Q: What does HSE06 ΔSCF on r²SCAN geometries give for O_Ge in diamond-cubic germanium (space group Fd-3m, No. 227) (at the measured lattice, charge -2, atom: Ge with 4 Ge at 2.48 to 3.19 Å and 1 O at 3.01 Å, 2.0 Å from the defect) (remark: such values missed their lab check; one k-point can split like atoms by about 0.3 eV; it made Ge-O's shifts about four times too small)?
A: The binding-energy shift of the Ge 2p photoemission peak from its position in the defect-free material is -1.18 eV.